[r²SCAN+rVV10] AlMe2Cl adsorbed on β-Si3N4(0001) with 6.0 Si-H and 6.0 NH per nm², coverage 0.67 per nm², intact: shortest bond from adsorbate Al to surface N = 2.13 Å, shortest hydrogen bond (N-H···Cl, from the surface's H to the acceptor) = 2.50 Å, largest change in Al-Cl bond length on adsorption = 0.071 Å, largest change in Al-C bond length on adsorption = 0.031 Å
[vdW-DF2] AlMeCl2 adsorbed on TiN(111), with a full layer of NH in the places of the next N, coverage 1.08 per nm², intact (remark: an idealized termination): shortest bond from adsorbate Al to surface N = 1.98 Å